According to TASK on r2SCAN geometries, phosphorus-doped R3m InGaZnO₄ with a dopant concentration of 1.4×10²¹ cm⁻³ (11.1% of the gallium sites) (Ga and Zn on separate crystal planes, periodically arranged neutral dopants, cell fixed to the undoped r2SCAN one, site point group m, spin-orbit interaction omitted) (remark: the same calculation in HSE06 missed its lab check; another form is close in energy, and other methods may prefer it) has an optical effective mass along the c axis (undoped host, rigid bands, same electron concentration) of 1.08 m_0 and a conductivity effective mass perpendicular to c (pristine host, rigid-band model, same electron density) of 0.531 m_0.
At the LAK on r2SCAN geometries level, InN:C (P6₃mc) with [C] = 8.9×10²⁰ cm⁻³ (2.78% of In sites) (neutral-dopant supercell, cell held at the pristine r2SCAN lattice, mirror-only site symmetry, spin-orbit coupling omitted) (remark: the same calculation in HSE06 missed its lab check) shows an optical effective mass along the c axis (undoped host, rigid bands, same electron concentration) of 0.391 m_0 and a conductivity effective mass perpendicular to c (pristine host, rigid-band model, same electron density) of 0.425 m_0.
According to TASK on r2SCAN geometries, bromine-doped R3m InGaZnO₄ with a dopant concentration of 1.4×10²¹ cm⁻³ (2.78% of the oxygen sites) (Ga and Zn in separate layers, periodic neutral dopants, site beside 1 Ga and 3 Zn, undoped r2SCAN lattice, site symmetry m, no SOC) (remark: the same calculation in HSE06 missed its lab check) has an optical effective mass along the c axis (undoped host, rigid bands, same electron concentration) of 0.557 m_0 and a conductivity effective mass perpendicular to c (pristine host, rigid-band model, same electron density) of 0.444 m_0.
According to LAK on r2SCAN+rVV10 geometries, P3̅m1 HfS₂ with Br at 6.2×10²⁰ cm⁻³ on 2.08% of S sites (bulk layered material, ordered neutral dopants, lattice constants fixed at pristine r2SCAN+rVV10 values, SOC neglected) (remark: the same calculation in HSE06 missed its lab check) has an optical effective mass along the c axis (undoped host, rigid bands, same electron concentration) of 3.81 m_0 and a conductivity effective mass perpendicular to c (pristine host, rigid-band model, same electron density) of 0.520 m_0.
At the LAK on r2SCAN geometries level, GaAlAs₂ (P-4m2) with a substitutional Si concentration of 6.8×10²⁰/cm³ (6.25% of Al lattice sites) (ordered alloy, periodic dopants in charge state q = 0, undoped lattice parameters from r2SCAN, w/o SOC) (remark: the same calculation in HSE06 missed its lab check) shows an optical effective mass along the c axis (undoped host, rigid bands, same electron concentration) of 0.395 m_0 and a conductivity effective mass perpendicular to c (pristine host, rigid-band model, same electron density) of 0.337 m_0.